crystal	case	method	remark	axial component (A$_∥$ − A$_{iso}$)/2 of the ¹⁹⁵Pt hyperfine tensor [MHz]
c-elemental silicon	nearest-neighbor Pt$_{\mathrm{Si}}$–Sb$_{\mathrm{Si}}$ pair, charge 0, spin 1/2, about Cs symmetry, nucleus: Pt with 3 Si at 2.30 to 2.33 Å and 1 Sb at 2.55 Å, part of the defect and with the most spin	PBEsol on HSE06 geometries	transition-metal guests' couplings missed their lab check; the orbital term is left out, and may be large	212